Simulation summary

orthorhombic Au₂SnSb [Pmmm] by r2SCAN → width of the hyperbolic region 0.00 eV, mean imaginary part of the interband dielectric function from 800 to 2500 nm 31
rhombohedral Ti₂W₅ [R3̄m] by r2SCAN → width of the hyperbolic region 0.00 eV, mean imaginary part of the interband dielectric function from 800 to 2500 nm 44
hexagonal Ni₆Ge₂P [P6̄2m] by r2SCAN → width of the hyperbolic region 0.00 eV, mean imaginary part of the interband dielectric function from 800 to 2500 nm 28
Ca3Mg7Zn2 [R-3m] by r2SCAN → width of the hyperbolic region 0.00 eV, mean imaginary part of the interband dielectric function from 800 to 2500 nm 46
Sr2Pt4Sn3Ge [P-4m2] by r2SCAN → width of the hyperbolic region 0.00 eV, mean imaginary part of the interband dielectric function from 800 to 2500 nm 40
hexagonal Sc₂Pt [P6̄2m] by r2SCAN → width of the hyperbolic region 0.00 eV, mean imaginary part of the interband dielectric function from 800 to 2500 nm 21
monoclinic ordered SrPt₃Ge₀.₅Si₀.₅ [C2/m] by r2SCAN → width of the hyperbolic region 0.00 eV, mean imaginary part of the interband dielectric function from 800 to 2500 nm 31
orthorhombic NiCu₆Zn₅ [Immm] by r2SCAN → width of the hyperbolic region 0.00 eV, mean imaginary part of the interband dielectric function from 800 to 2500 nm 31
orthorhombic LaNi₅Al₇ [Imm2] by r2SCAN → width of the hyperbolic region 0.00 eV, mean imaginary part of the interband dielectric function from 800 to 2500 nm 48
hexagonal YNiCu₄ [P6̄m2] by r2SCAN → width of the hyperbolic region 0.00 eV, mean imaginary part of the interband dielectric function from 800 to 2500 nm 42
hexagonal La₃RuIn [P6₃/mmc] by r2SCAN → width of the hyperbolic region 0.00 eV, mean imaginary part of the interband dielectric function from 800 to 2500 nm 46
La3Zn7Ga4 [C2/m] by r2SCAN → width of the hyperbolic region 0.00 eV, mean imaginary part of the interband dielectric function from 800 to 2500 nm 46
orthorhombic Y₂PdPt [Pmc2₁] by r2SCAN → width of the hyperbolic region 0.00 eV, mean imaginary part of the interband dielectric function from 800 to 2500 nm 33
tetragonal Zr₃Al [I4/mmm] by r2SCAN → width of the hyperbolic region 0.00 eV, mean imaginary part of the interband dielectric function from 800 to 2500 nm 48
hexagonal YPdSn [P6̄2m] by r2SCAN → width of the hyperbolic region 0.00 eV, mean imaginary part of the interband dielectric function from 800 to 2500 nm 24
tetragonal FePd₄ [I4/m] by r2SCAN → width of the hyperbolic region 0.00 eV, mean imaginary part of the interband dielectric function from 800 to 2500 nm 64